Calculated properties

MACE-MPA-0 (machine-learned potential) predicts that Y$_2$Pt$_3$Zn (space group R$\bar{3}$m, #166) has a lowest optical phonon at the zone centre (negative if imaginary) of 43.55 cm⁻¹.

HSE06 gives ordered AlAs$_{0.5}$Sb$_{0.5}$ (space group P4/nmm, #129) a computed band gap of 0.00 eV.